Calculated properties

AlH3(N(CH3)3) adsorbed on Al/Rh-terminated RhAl(110) precovered with 5.9 Cl per nm², in-plane cell area 1.01 nm²; rev-vdW-DF2 (remark: the layer rearranges into a higher form than its reference, and a lower one may exist); r_max(Al–H), adsorbate-internal bonds: 1.86 Å